DFT results

## Cu-Al compound Cu₃Al₄ (No. 166)
TASK results
DOS within ~0.2 eV of EF: 0.287 states/eV per atom

## Pd6InSb (P-6m2)
DFT (PBEsol) results
DOS within ~0.4 eV of EF: 0.450 states/eV per atom
shear modulus (VRH average): 47.37 GPa
Young's modulus (Voigt–Reuss–Hill average): 130.5 GPa
single-crystal elastic constant C11: 260.6 GPa
single-crystal elastic constant C12: 138.4 GPa
single-crystal elastic constant C13: 127.8 GPa

## Sc-Cr-Pt compound Sc₂CrPt₉ (No. 123), Mn-for-Sc substitution, 1 in 4
DFT (PBEsol) results
DOS within ~0.4 eV of EF: 0.812 states/eV per atom
spin polarisation of the electronic states near the Fermi level: 36.94 %
total spin magnetic moment of the cell: 8.601 μB
largest local spin magnetic moment μ_spin: 3.813 μB

## Zr₃GeO₈ (No. 215)
DFT (LDA) results
calculated electronic band gap: 3.90 eV